Cu2ZnSiS4 (Pmn21), +0.75% biaxial strain in the (001) plane by r2SCAN meta-GGA → maximum first-shell Cu–neighbour separation r<sub>max</sub> 2.317 angstrom, lattice strain Δd/d<sub>0</sub> of the (001) planes -0.419 %
Cu2B2S3Se (C2), +1% biaxial strain in the (001) plane by r2SCAN meta-GGA → maximum first-shell Cu–neighbour separation r<sub>max</sub> 2.384 angstrom, lattice strain Δd/d<sub>0</sub> of the (001) planes -0.741 %